At the r2SCAN+rVV10 level, a (010) slab of Ba2BiAlS5 in Cmc21 (outermost layer S, subsurface S) shows an occupied surface-state energy relative to the VBM of 0.53 eV, an unoccupied surface-state position below the conduction band edge of 0.16 eV and a tensile surface stress τ averaged over in-plane directions of -0.3 N/m. At the r2SCAN level, a (110) slab of Sn6SiO8 in F-43m (outermost layer 2 Sn, subsurface O) shows an occupied surface-state energy relative to the VBM of 0.17 eV and a tensile surface stress τ averaged over in-plane directions of -0.9 N/m. At the r2SCAN+U level, a (101) slab of ZnNi9O10 in P-1 (outermost layer 2 O (out of Ni2O2), subsurface 2 Ni (out of Ni2O2), Ni2O2 and ZnNiO2) shows an occupied surface-state energy relative to the VBM of 1.39 eV, an unoccupied surface-state position below the conduction band edge of 0.81 eV and a tensile surface stress τ averaged over in-plane directions of 0.4 N/m. At the r2SCAN level, a (110) slab of RbNdW2O8 in C2/c (outermost layer O, subsurface 2 O) (remark: 4f levels left out) shows an occupied surface-state energy relative to the VBM of 0.53 eV and a tensile surface stress τ averaged over in-plane directions of 1.2 N/m. At the r2SCAN level, the (110) surface of NaIO2F2 in Cmcm (ending in F over I, 2 O and F) shows an occupied surface-state energy relative to the VBM of 0.13 eV and a tensile surface stress τ averaged over in-plane directions of 0.1 N/m. According to r2SCAN, a (100) slab of tetragonal LaVO4 (outermost layer O, subsurface LaVO2) has an occupied surface-state energy relative to the VBM of 0.36 eV and a tensile surface stress τ averaged over in-plane directions of 0.9 N/m. According to r2SCAN+U, a (10-10) slab of SrNi2F6 in P-31m (outermost layer half a layer of SrF2, subsurface Ni) has an occupied surface-state energy relative to the VBM of 0.27 eV, an unoccupied surface-state position below the conduction band edge of 0.63 eV and a tensile surface stress τ averaged over in-plane directions of 0.0 N/m. According to r2SCAN+rVV10, a (310) slab of Mg2CdSeS2 in Cmc21 (outermost layer MgCdSeS, subsurface MgS) has an occupied surface-state energy relative to the VBM of 0.31 eV and a tensile surface stress τ averaged over in-plane directions of -0.1 N/m. According to r2SCAN, a (110) slab of Mg4B6O13 in I-43m (outermost layer half a layer of B, subsurface 2 O) has an occupied surface-state energy relative to the VBM of 0.39 eV and a tensile surface stress τ averaged over in-plane directions of 0.0 N/m. According to r2SCAN, a (100) slab of ZnAlON in Pca21 (outermost layer ZnAlON, subsurface ZnAlON) has an occupied surface-state energy relative to the VBM of 0.59 eV and a tensile surface stress τ averaged over in-plane directions of -1.6 N/m. According to r2SCAN, a (10-2) slab of Hf(SeO3)2 in P21/c (outermost layer O, subsurface O and O) has an occupied surface-state energy relative to the VBM of 1.04 eV and a tensile surface stress τ averaged over in-plane directions of 0.9 N/m. At the r2SCAN+rVV10 level, a (103) slab of Ca4BiNTe in Cmcm (outermost layer Ca4BiNTe, subsurface Ca4BiNTe) shows an occupied surface-state energy relative to the VBM of 0.29 eV, an unoccupied surface-state position below the conduction band edge of 0.14 eV and a tensile surface stress τ averaged over in-plane directions of 0.4 N/m. At the r2SCAN level, a (100) slab of cubic ZnO2 (outermost layer O, subsurface Zn) shows an occupied surface-state energy relative to the VBM of 0.24 eV and a tensile surface stress τ averaged over in-plane directions of 2.6 N/m. According to r2SCAN, a (10-1) slab of CaSeO3 in P21/c (outermost layer O, subsurface O and CaO) has an occupied surface-state energy relative to the VBM of 0.43 eV and a tensile surface stress τ averaged over in-plane directions of 0.5 N/m. At the r2SCAN level, the (111) surface of Ca2GaNbO6 in C2/m (ending in half a plane of O over half a plane of O and O) shows an occupied surface-state energy relative to the VBM of 0.39 eV and a tensile surface stress τ averaged over in-plane directions of 0.4 N/m. According to r2SCAN+rVV10, the (001) surface of C5H10ErNO8 in P21 (ending in HO (out of CHO) over H, C (out of CHO) and H) (remark: 4f levels left out) has an occupied surface-state energy relative to the VBM of 0.27 eV and a tensile surface stress τ averaged over in-plane directions of 0.6 N/m. At the r2SCAN level, a (10-12) slab of LaCuO2 in P63/mmc (outermost layer half a layer of O, subsurface half a layer of O and CuO) shows an occupied surface-state energy relative to the VBM of 0.16 eV, an unoccupied surface-state position below the conduction band edge of 0.15 eV and a tensile surface stress τ averaged over in-plane directions of 0.8 N/m. At the r2SCAN level, the (010) surface of BaUSi2O8 in Cmcm (ending in O over Ba) shows an occupied surface-state energy relative to the VBM of 0.67 eV, an unoccupied surface-state position below the conduction band edge of 0.16 eV and a tensile surface stress τ averaged over in-plane directions of -1.3 N/m. According to r2SCAN, a (01-12) slab of glaserite-type K3HoV2O8 (outermost layer O, subsurface KO) (remark: 4f levels left out) has an occupied surface-state energy relative to the VBM of 0.47 eV and a tensile surface stress τ averaged over in-plane directions of 0.4 N/m. At the r2SCAN+U level, a (110) slab of gamma-Ni2SiO4 (outermost layer half a layer of NiO2, subsurface NiSiO2) shows an occupied surface-state energy relative to the VBM of 0.97 eV, an unoccupied surface-state position below the conduction band edge of 0.40 eV and a tensile surface stress τ averaged over in-plane directions of -0.7 N/m. At the r2SCAN+U level, the (110) surface of Na2VO(P2O7) in P21/c (ending in O over O and O) shows an occupied surface-state energy relative to the VBM of 0.90 eV, an unoccupied surface-state position below the conduction band edge of 0.29 eV and a tensile surface stress τ averaged over in-plane directions of 0.1 N/m. According to r2SCAN+U, a (11-20) slab of Na2UF6 in P-3 (outermost layer half a layer of F, subsurface half a layer of F and F) has an occupied surface-state energy relative to the VBM of 0.46 eV and a tensile surface stress τ averaged over in-plane directions of 0.6 N/m. At the r2SCAN level, the (101) surface of NaPrTiO4 in P4/nmm (ending in O (out of TiO) over Ti (out of TiO) and 2 O) (remark: 4f levels left out) shows an occupied surface-state energy relative to the VBM of 0.22 eV, an unoccupied surface-state position below the conduction band edge of 0.24 eV and a tensile surface stress τ averaged over in-plane directions of 1.5 N/m. At the r2SCAN level, a (01-12) slab of YIn(BO3)2 in R-3 (outermost layer half a layer of O, subsurface half a layer of B2O2, half a layer of O and YIn) shows an occupied surface-state energy relative to the VBM of 0.59 eV, an unoccupied surface-state position below the conduction band edge of 0.17 eV and a tensile surface stress τ averaged over in-plane directions of 0.8 N/m.